DFT results

r2SCAN predicts that Al solute at the fcc Rh Σ3 (112)[1-10] STGB (substituting for Rh, 1.41 solute atoms per nm²) has a minimum Al-Rh distance of 2.57 Å, a Bader charge q_B of the Al impurity of 2.12 e and a segregation-induced normal expansion of the grain boundary, relative to the undecorated boundary of -0.01 Å.